crystal & space group & case & method & result \\
\hline
CuHgO$_{2}$ & C2/m & (010)-oriented surface, 7.5 Å film & HSE06 & magnetic moment per atom 0.05 μ_B/atom \\
HfPdGe & P31m & Ga replacing Ge (next to 6 Hf and 3 Pd), 1 in 9 & r²SCAN & lattice parameter a 6.763 Å; c 3.830 Å; average nearest-neighbor distance at the 9-coordinate dopant site 2.706 Å; volumetric strain based on volume per atom 0.057 % \\